formula	space group	method	result
VCuAl	I4mm	HSE12	DOS within ~0.4 eV of EF 0.350 states/eV per atom
LaPTe	Pnma	GGA-PBEsol	lowest optical-branch frequency at the BZ center (negative for an imaginary mode) 42.40 cm⁻¹